vdW-DF3-opt2 run on (100)-oriented ZnCaSrAs2 surface in #36, t_film = 8.5 Å (remark: doubtful: it includes the strain energy of another functional's geometry) finished: surface formation energy = 1.03 J/m2
MACE-MPA-0 (machine-learned potential) run on (100)-oriented Hf6CN5 surface in #12, t_film = 6.8 Å finished: surface formation energy = 1.31 J/m2
HSE06 run on (001)-oriented LiO surface in #62, t_film = 15.4 Å finished: surface formation energy = 0.91 J/m2
MACE-MPA-0 (machine-learned potential) run on (10-10)-oriented Al2Fe3Si surface in #194, t_film = 8.3 Å finished: surface formation energy = 1.79 J/m2
r2SCAN run on (11-20)-oriented Ir2YO6 surface in #162, t_film = 10.4 Å (remark: not the ground state) finished: surface formation energy = 1.58 J/m2
PBEsol run on (11-20)-oriented ordered Hg0.5Zn0.5Se0.5Te0.5 surface in #156, t_film = 10.7 Å finished: surface formation energy = 0.14 J/m2
r2SCAN run on SrZrPt2 in P4/mmm, (110) surface, 9.6 Å film finished: surface formation energy = 0.92 J/m2
HSEsol run on (11-20)-oriented Ni3Co surface in #187, t_film = 3.7 Å (remark: doubtful: it includes the strain energy of another functional's geometry) finished: surface formation energy = 2.00 J/m2
HSE06 run on ZrPd2Al5 in I4/mmm, (100) surface, 4.1 Å film (remark: doubtful: it includes the strain energy of another functional's geometry) finished: surface formation energy = 1.70 J/m2
LDA run on (100)-oriented tetragonal TlS surface in #140, t_film = 7.7 Å (remark: doubtful: it includes the strain energy of another functional's geometry) finished: surface formation energy = 0.30 J/m2
LDA run on (11-20)-oriented PbCuF6 surface in #148, t_film = 10.8 Å (remark: doubtful: it includes the strain energy of another functional's geometry) finished: surface formation energy = 0.97 J/m2
HSE06 run on (110)-oriented AlZnCuPd surface in #99, t_film = 6.4 Å (remark: doubtful: it includes the strain energy of another functional's geometry) finished: surface formation energy = 1.22 J/m2
PET-OMat-S (machine-learned potential) run on (101)-oriented Ni2Rh4Ti2B surface in #139, t_film = 8.8 Å finished: surface formation energy = 2.00 J/m2
vdW-DF-cx run on (100)-oriented Co2RhIr surface in #119, t_film = 7.2 Å (remark: doubtful: it includes the strain energy of another functional's geometry) finished: surface formation energy = 3.34 J/m2
r2SCAN run on (010)-oriented monoclinic Cu2SiS3 surface in #9, t_film = 5.5 Å (remark: doubtful: it includes the strain energy of another functional's geometry) finished: surface formation energy = 0.44 J/m2
HSE06 run on (110)-oriented NiRu2Sc3 surface in #123, t_film = 4.5 Å (remark: doubtful: it includes the strain energy of another functional's geometry) finished: surface formation energy = 1.93 J/m2
MACE-MPA-0 (machine-learned potential) run on FeAsSe in P21/c, (010) surface, 8.7 Å film finished: surface formation energy = 0.93 J/m2
vdW-DF2 run on (11-20)-oriented WNbSi2C4 surface in #156, t_film = 6.3 Å (remark: doubtful: it includes the strain energy of another functional's geometry) finished: surface formation energy = 1.62 J/m2
mBEEF run on (001)-oriented AgScTe2 surface in #113, t_film = 9.1 Å (remark: doubtful: it includes the strain energy of another functional's geometry) finished: surface formation energy = 0.25 J/m2
LDA run on CuGeSiP3 in Cm, (010) surface, 5.6 Å film (remark: doubtful: it includes the strain energy of another functional's geometry) finished: surface formation energy = 1.02 J/m2
PBEsol run on (110)-oriented Ta4HfC5 surface in #87, t_film = 10.0 Å finished: surface formation energy = 2.92 J/m2
r2SCAN run on (11-20)-oriented RhLiKF6 surface in #149, t_film = 10.5 Å finished: surface formation energy = 0.85 J/m2
r²SCAN+D3(BJ)-ATM run on (11-20)-oriented HfCuNS surface in #166, t_film = 9.0 Å finished: surface formation energy = 1.36 J/m2
LDA run on (11-20)-oriented YLaP2 surface in #166, t_film = 10.2 Å (remark: doubtful: it includes the strain energy of another functional's geometry) finished: surface formation energy = 1.53 J/m2